First-principles data

At the PBE-D3 level, GeH2(OEt)2, 200 °C shows a reaction energy ΔE on oxide of -0.11 eV, a log₁₀ of the selectivity S for oxide of 1.05, a log₁₀ of the saturation dose for coating the hole, in Pa·s of 5.61 and a decimal logarithm of the fractional coverage on the more slowly coated surface of -0.62.